Computed values

Within HSE06 hybrid DFT, neutral antisite molybdenum on the iron sublattice (MoFe) in FeMoO4 (F-43m, cubic) (simulation box of 24 atoms) is found to have a DOS within ~0.4 eV of E_F of 0.218 states/eV per atom, a spin polarization ratio near the Fermi energy of -98.65 %, a total magnetic moment per cell of 12 μB and a maximum local spin moment of 3.488 μB.
Within DFT (PBEsol), a (10-10) film of La6GaSn2 (thickness: approx. 7 Å, indexing: ordered cell) is found to have a computed bandgap energy of 0.00 eV.
A hafnium atom occupying a niobium lattice site (HfNb) (next to 2 Cu and 12 Nb) in Nb3Cu2 (I4/mmm, tetragonal) (1/15 substitution) was studied in r2SCAN meta-GGA, where its energy of substitution equals 0.50 eV.
the (101) SrRuZnP surface (P4/nmm, tetragonal) (11.1 Å thick layer) was studied in r2SCAN+D3(BJ)-ATM, where its DOS within ~0.2 eV of E_F equals 0.428 states/eV per atom.